Computed values

Within RPBE//rev-vdW-DF2, the reaction Rh(EtCp)(cod)* + O* → Rh(cyclo[CH2CH2CHCHCH2CHCHCH])(EtCp)* + OH* on Rh(211) (cod: 1,5-cyclooctadiene) is found to have a transition-state energy relative to the separately adsorbed reactants of 0.84 eV.
the reaction CHCHCHCHC* + O* → CCHCHCHC* + OH* on the Ru(0001) surface was studied in rev-vdW-DF2 (remark: this method missed its lab check), where its transition-state energy relative to the separately adsorbed reactants equals 1.41 eV.